DFT results

DFT (r2SCAN) predicts that Ge<sub>3</sub>Sb<sub>4</sub> in No. 227 (remark: without LO-TO splitting) has a highest Γ-point phonon frequency of 183 1/cm.